CuCdGaS3 (space group Cm)
functional: r2SCAN
largest longitudinal e: 0.32 C/m²
largest longitudinal d: 4.1 pC/N
largest shear d: 6.7 pC/N
size of hydrostatic d: 0.2 pC/N
largest longitudinal g: 45.7 mV m/N
largest thickness coupling k2: 0.9 %

Zr3N4 (space group Fd-3m), electrons
functional: r2SCAN+SOC
remark: The undoped crystal's own electrons and holes change the coefficient by 10 μV/K or more up to 10¹⁸ per cm³ at 900 K, and the second set's often at heavier doping and lower temperature too. Those values hang on the gap, and on giving electrons and holes the same relaxation time. r2SCAN usually makes a gap too narrow. HSE06 gives these bands a gap of 1.59 eV
Seebeck coefficient at 600 K (doping 1e+18 per cm³): -518 μV/K
Seebeck coefficient at 600 K (doping 1e+19 per cm³): -322 μV/K
Seebeck coefficient at 600 K (doping 1e+20 per cm³): -144 μV/K
Seebeck coefficient at 600 K (doping 1e+21 per cm³): -45 μV/K

terbium manganese germanide (TbMn₆Ge₆) (space group P6/mmm)
functional: PBEsol
plasma energy (carriers by spin, each): 1.1 eV
states at Fermi level (carriers by spin, each): 0.17 per eV per atom
electron phonon coupling lambda (carriers by spin, each): 0.16
transport electron phonon coupling (carriers by spin, each): 0.15

BiSeI (space group Pnma), at T = 300 K
functional: r2SCAN+rVV10
frequency below which heat is carried in 100 nm grains (50%): 32 cm-1
frequency below which heat is carried in 100 nm grains (90%): 87 cm-1

Y3SnC (space group Pm-3m)
functional: PBEsol+SOC
plasma energy: 3.1 eV
root mean square Fermi speed: 0.45 ×10⁶ m/s
coupling weighted logarithmic mean phonon energy: 19 meV
coupling weighted root mean square phonon energy: 28 meV
lambda times mean square phonon energy: 170 meV²
phonon energy below which half of lambda lies: 18 meV

γ-LiIO₃
functional: r2SCAN
largest shear thickness coupling k2: 45.3 %
largest clamped film e31f: 0.73 C/m²
largest harvesting figure: 6.1 GPa

strontium calcium bismuth selenide (Sr₂Ca₂Bi₂Se) (space group I4/mmm)
functional: r2SCAN and r2SCAN+rVV10
electronic permittivity: 9.61
ionic permittivity: 31.7
refractive index: 3.10
birefringence: 0.122
reflectance below the gap: 0.262
electronic polarisability: 43.8 Å³ per formula unit

pyrochlore Cd₂Sb₂O₇
functional: r2SCAN
mean phonon frequency (Cd): 115 cm-1
mean phonon frequency (Sb): 250 cm-1
mean phonon frequency (O): 450 cm-1